Calculated properties

compound & system & method & remark & 0 K thermochemical threshold energy [eV] \\
\hline
dissociative electron ionisation of an isolated BCl2(NC4H8) molecule giving neutral BCl(NC4H8), Cl⁺ and 2 outgoing electrons & ligand: pyrrolidino & B2GP-PLYP-D3(BJ)//ωB97X-D3(BJ) & not checked against measurements & 18.03 \\